Simulation summary

YSn in Pnma
functional: r2SCAN
unscreened Drude plasma energy: 3.41 eV
lowest principal unscreened plasma frequency: 1.89 eV
energy of the lowest plasmon mode: 13.63 eV
percentage of solar radiation absorbed by an opaque slab: 51 %
luminous transmittance of a 10 nm thick film: 28 %
bandwidth of hyperbolic dispersion: 0.26 eV

CaLaRhPd in Amm2
functional: r2SCAN
unscreened Drude plasma energy: 1.96 eV
lowest principal unscreened plasma frequency: 1.53 eV
energy of the lowest plasmon mode: 10.25 eV
percentage of solar radiation absorbed by an opaque slab: 44 %
luminous transmittance of a 10 nm thick film: 24 %
bandwidth of hyperbolic dispersion: 0.00 eV

Ag1 As4 Ni1 Sr2 in Amm2, No. 38
functional: r2SCAN
unscreened Drude plasma energy: 4.45 eV
lowest principal unscreened plasma frequency: 2.10 eV
energy of the lowest plasmon mode: 13.63 eV
localised surface plasmon Q factor (−ε<sub>1</sub>/ε<sub>2</sub>) for 633 nm light: 0.07
percentage of solar radiation absorbed by an opaque slab: 47 %
luminous transmittance of a 10 nm thick film: 46 %

Mg1 Pt4 Ti1 Zn2 in P4/mmm, No. 123
functional: r2SCAN
unscreened Drude plasma energy: 5.21 eV
lowest principal unscreened plasma frequency: 1.97 eV
energy of the lowest plasmon mode: 18.25 eV
percentage of solar radiation absorbed by an opaque slab: 40 %
luminous transmittance of a 10 nm thick film: 25 %
bandwidth of hyperbolic dispersion: 0.24 eV

Si1 Te2 Y3 in C2/c, No. 15
functional: r2SCAN+rVV10
unscreened Drude plasma energy: 3.52 eV
lowest principal unscreened plasma frequency: 3.16 eV
energy of the lowest plasmon mode: 1.07 eV
transparency window width above the plasmon energy: 0.00 eV
percentage of solar radiation absorbed by an opaque slab: 63 %
luminous transmittance of a 10 nm thick film: 44 %

CaPd6In in P-6m2
functional: r2SCAN
unscreened Drude plasma energy: 3.80 eV
lowest principal unscreened plasma frequency: 3.59 eV
energy of the lowest plasmon mode: 8.55 eV
localised surface plasmon Q factor (−ε<sub>1</sub>/ε<sub>2</sub>) for 633 nm light: 0.37
percentage of solar radiation absorbed by an opaque slab: 39 %
luminous transmittance of a 10 nm thick film: 27 %

Ca2IrPtAl4 in Amm2
functional: r2SCAN
unscreened Drude plasma energy: 4.44 eV
lowest principal unscreened plasma frequency: 3.05 eV
energy of the lowest plasmon mode: 14.62 eV
localised surface plasmon Q factor (−ε<sub>1</sub>/ε<sub>2</sub>) for 633 nm light: 0.92
percentage of solar radiation absorbed by an opaque slab: 40 %
luminous transmittance of a 10 nm thick film: 45 %

Ag2 Ga1 Sr1 in P6<sub>3</sub>/mmc, No. 194
functional: r2SCAN
unscreened Drude plasma energy: 5.94 eV
lowest principal unscreened plasma frequency: 3.27 eV
energy of the lowest plasmon mode: 3.19 eV
transparency window width above the plasmon energy: 0.00 eV
localised surface plasmon Q factor (−ε<sub>1</sub>/ε<sub>2</sub>) for 633 nm light: 1.0
percentage of solar radiation absorbed by an opaque slab: 31 %